* regular O atom near the interface of SiO2 on Si0.75Ge0.25(001) strained to Si, 0.5 Å into the amorphous SiO2 from interface 2, total charge +1, reaction: H in a bond of the channel → H on the interface's O: r2SCAN (remark: one path at one site in one model; an end point may not be fully relaxed; the reactants have a lower arrangement; only H's modes are counted; not checked against measurements) zero-point correction to the forward barrier (with hydrogen) -0.106 eV, zero-point correction to the forward barrier (with deuterium) -0.075 eV, zero-point correction to the reverse barrier (with hydrogen) -0.199 eV, zero-point correction to the reverse barrier (with deuterium) -0.141 eV, zero-point correction to the reaction energy (with hydrogen) 0.093 eV, zero-point correction to the reaction energy (with deuterium) 0.066 eV
* aminated monoclinic HfO2(001), with 3.8 bridging NH2 and 3.8 bridging OH per nm², then modified (added HCl: 0.9 per nm²), recoil ejection of Cl from the surface, single trajectory, Cl bonded to 1 surface Hf atom and 0.25 Å lower than the highest atom, given 6.103 eV of kinetic energy along the outward normal, 1.06 nm² supercell, T = 0 K: r2SCAN molecular dynamics greatest force pulling the Cl back 1.35 eV/Å, rise of the Cl at the greatest force 0.75 Å, angle of its flight from the normal (as the Cl comes clear) 5 degrees, kinetic energy of its lateral motion (as the Cl comes clear) 0.03 eV, kinetic energy of the slab (as the Cl comes clear) 0.16 eV, largest displacement in the slab (as the Cl comes clear) 0.28 Å
* reaction Ru(dmbd)(CO)3* → Ru(CH3C(CH2)C(CH2)CH2)(CO)3* + H* on Al-terminated RuAl(100) precovered with 1.9 CH3CH(CH2)CH3 per nm², 1.61 nm² cell, dmbd: 2,3-dimethylbutadiene: optB88-vdW//rev-vdW-DF2 (remark: the same calculation in rev-vdW-DF2 missed its lab check on clean surfaces' barriers; DFT didn't follow the whole path) activation barrier from the adsorbed reactant 1.41 eV
* 4H-silicon carbide, aluminum–chlorine defect pair (Al_Si–Cl_C), 4H polytype, charge -1, spin 1/2, on the hexagonal site of C and the quasi-cubic site of Si, about C1 symmetry, nucleus: C with 4 Si at 1.84 to 1.90 Å, 1.84 Å from the atom with the most spin: DD-PBE0 on HSE06 geometries isotropic ¹³C hyperfine coupling a 33.7 MHz, axial ¹³C hyperfine coupling b (A∥ = a + 2b) 1.81 MHz, net spin on the atom (in its Voronoi cell) 0.031 electrons
* reaction NiCp(NO)* → Ni(cyclo[CCHCHCHCH])(NO)* + H* on Ni-terminated δ-Ni2Si(100) (axes b < a < c) precovered with 13.4 Si per nm², cell cross-section 1.05 nm^2: harmonic transition-state theory on RPBE//rev-vdW-DF2 (remark: the surface itself rearranges; may be too fast, as any rise to the separated fragments isn't counted) log10 of the reaction probability per collision from the gas (300 °C) -10.2
* oxygen vacancy near the a-La2O3/a-SiO2 interface, 1.2 Å into the amorphous SiO2 from interface 1, total charge 0, reaction: Si-Si + H2O → Si-OH + H-Si: HISS (remark: one path at one site in one model; the reactants have a lower arrangement; not checked against measurements) energy of the initial state relative to the neutral site alone and H2O in the gas -0.13 eV
* bare Al(111) surface, band of the C-C stretch of CH bonded to two C and Ru (mixed with the bend of CH bonded to two C and Ru; the higher in wavenumber of 2 such; 2 modes per cell) at the reacting site after the step RuCp2 → Ru(C5H5)* + C5H5*, supercell cross-section 1.1 nm²: rev-vdW-DF2 (remark: not checked against measurements; the product may have lower forms) infrared intensity (per cell, field normal to the surface) 0.2 km/mol
* amorphous Ga-Zn oxide (Ga:Zn = 1:1), Zn atom (with a share of the trapped electrons; neighbours O at 2.00, 2.09 and 2.17 Å; nearest metal Ga at 2.44 Å; 5.45 Å from the defect) at an O vacancy holding one H (charge -1; as H on metal; the missing O was bonded to 2 Ga and 1 Zn; nearest metals Zn at 1.7 Å, Ga at 1.9 Å, Zn at 2.5 Å, Zn at 3.0 Å and Ga at 3.1 Å): HSE06 ΔSCF on r2SCAN geometries (remark: not checked against measurements; a learned potential made the glass; metals trap two of the electrons; includes a lasting rearrangement of the glass; without the cell's charged background, about 0.2 eV higher per unit of positive charge) core-level Zn 2p binding-energy shift (relative to its element's mean in the defect-free film) 0.00 eV
* sapphire (aluminum oxide), silicon–yttrium defect pair (Si_Al–Y_Al), charge +1, atom: Si with 6 O at 1.79 to 1.86 Å, part of the defect: r2SCAN Bader charge of Si (ground state) 3.21 e
* zinc blende boron nitride, substitutional zinc impurity at the boron site, charge 0, spin 1/2, about C3v symmetry, nucleus: B with 4 N at 1.56 to 1.57 Å, 2.78 Å from the atom with the most spin, mean of 3 alike: PBEsol on HSE06 geometries isotropic ¹¹B hyperfine coupling a -2.43 MHz, axial ¹¹B hyperfine coupling b (A∥ = a + 2b) 0.38 MHz, quadrupole coupling eQVzz/h of ¹¹B -0.08 MHz, net spin on the atom (in its Voronoi cell) -0.001 electrons
* Pca2₁ Hf0.5Zr0.5O2 with Ca on 3.12% and W on 3.12% of the cation sites, no applied stress, one quasirandom Hf15Zr15CaWO64 supercell, single-domain homogeneous reversal by way of the T phase (P4_2/nmc): r2SCAN+rVV10 (remark: this method missed its lab check; real films switch at far lower fields) intrinsic coercive field from the path's steepest slope (forward) 11.1 MV/cm, intrinsic coercive field from the path's steepest slope (backward) 11.3 MV/cm
* HfSSe (S-Hf-Se from the bottom) on ZrS2 bilayer sliding from AbC AcB to AbC BaC stacking, registry given bottom first, anions in caps, strained to a shared lattice constant a: LDA (remark: not checked against measurements; the LDA lacks long-range dispersion) interlayer binding energy (in AbC AcB stacking) 10.64 meV/Å²
* the gas-phase ion-pair formation e⁻ + Sc(OH)(OEt)2 → Sc(OEt)2⁺ + OH⁻ + e⁻: ωB97M-V//ωB97X-D3(BJ) (remark: not checked against measurements) thermochemical threshold energy at 0 K 9.28 eV
* pristine MgO(100), ordered monolayer of the sulfonic acid C18H38O3S (R-SO3H → RSO3* + H*, R = octadecyl, H* on a surface anion), grafting density 4.55 molecules/nm², 2 per simulation cell: r2SCAN+rVV10 on rev-vdW-DF2 geometries (remark: not checked against measurements) reaction energy per molecule (from the uncoated surface and the gas, negative if favourable) -3.76 eV
* the gas-phase insertion TaH3Cp2 + SiHCl → TaH2(SiH2Cl)Cp2: r2SCAN-D4//ωB97X-D3(BJ) (remark: the same calculation in ωB97M-V missed its lab check on activation energies) activation enthalpy at 298 K (from separated reactants, singlet path) -103.8 kJ/mol
* 1T-hafnium disulfide [P-3m1, No. 164], substitutional silicon impurity at the sulfur site: HSE06 (remark: this charge state isn't settled) distance from the Si atom to its nearest neighbour, S (charge +4) 2.14 Å, displacement of the Si atom from the lattice site (charge +4) 1.97 Å, distance from the Si atom to its nearest neighbour, S (charge +3) 2.18 Å, displacement of the Si atom from the lattice site (charge +3) 1.94 Å, distance from the Si atom to its nearest neighbour, S (charge +2) 2.24 Å, displacement of the Si atom from the lattice site (charge +2) 1.62 Å
* the reaction CNH* → CN* + H* on Si-terminated HfSi(210) (axes b < c < a): optB88-vdW//rev-vdW-DF2 (remark: the same calculation in rev-vdW-DF2 missed its lab check) activation barrier from the adsorbed reactant 1.00 eV
* gaseous MnCp(C2H4)(CO)2⁺, doublet, cation of: dicarbonyl(cyclopentadienyl)(ethylene)manganese: r2SCAN-D4//ωB97X-D3(BJ) electronic energy of the sextet relative to the doublet 1.81 eV
* interstitial H in a non-crystalline In-Ga-Zn mixed oxide (In:Ga:Zn = 2:1:1 by moles of metal), structure 4, 171 atoms per cell: HSE06 (relaxed in HSE06) + transition-state theory with r2SCAN prefactors (remark: a learned potential made the glass; the activation energy is too high, to judge by measurements) log10 of the diffusivity's Arrhenius prefactor in cm²/s (charge +1, 100 to 400 °C) -2.7
* hydroxylated (101) face of α-cristobalite SiO2 with 4.9 OH nm⁻² present as single silanols, band of the symmetric C-H stretch of CH3 bonded to Si (3 modes per cell) at the reacting site after the step Hf-O-H* + SiMe3(NMe2) → Hf-O-SiMe3* + HNMe2 (earlier: HfCl4 binds at O-H and loses Cl as HCl, then H2O replaces the grafted group's Cl with OH, releasing HCl (three times)), supercell cross-section 1.6 nm²: PBEsol (remark: not checked against measurements; another conformer than in r2SCAN+rVV10; a dipole slope is far from the other methods'; the product may have lower forms) infrared intensity (per cell, field normal to the surface) 3.0 km/mol
* fluorinated anatase TiO2(101), with 5.2 terminal F and 5.2 bridging F per nm², after adsorbing 5.2 HF per nm², removal of one surface atom as TiF4(g), 1.16 nm² cell: RPBE//r2SCAN+rVV10 (remark: not checked against measurements; a rebuilt layer, which a real surface needn't reach; an upper bound) removal energy (at the easiest site found, with any ligands taken from the surface) 1.55 eV
* dissociation of adsorbed Ru(CH2CHCHCH2)(CO)3 into adsorbed Ru(CH2CHCHCH)(CO)3 and H on H-precovered Ru(0001) (10.1 H atoms per nm²), cell cross-section 1.59 nm^2: harmonic transition-state theory on rev-vdW-DF2 (remark: this method missed its lab check on clean surfaces' barriers; a ligand is bound by another atom than usual; the search may have missed a lower arrangement of the layer; may be too fast, as any rise to the separated fragments isn't counted) log10 of the forward rate constant in s⁻¹ (200 °C) 8.2, log10 of the forward rate constant in s⁻¹ (300 °C) 9.1, log10 of the forward rate constant in s⁻¹ (400 °C) 9.7
* amorphous In-Ga-Zn-O (In:Ga:Zn = 2:3:1), O atom (of a hydroxyl; neighbours Ga at 1.97 Å (which has 5 O), Ga at 1.97 Å (5 O); H at 0.974 Å; 0.97 Å from the defect) at interstitial H (charge +1; as a hydroxyl; nearest metals Ga at 2.4 Å, Ga at 2.5 Å, Ga at 2.9 Å, Ga at 2.9 Å and In at 3.4 Å): r2SCAN ΔSCF (remark: a learned potential made the glass; without the cell's charged background, about 0.2 eV higher per unit of positive charge) core-level O 1s binding-energy shift (relative to its element's mean in the defect-free film) 1.48 eV
* GaH2(C2H5)···AlH2(C2H5) product complex formed by gas-phase ligand exchange between GaH(C2H5)2 and AlH3, calculated as a singlet: r2SCAN-D4//ωB97X-D3(BJ) (remark: not checked against measurements) enthalpy at 298 K relative to the separated reactants -150.9 kJ/mol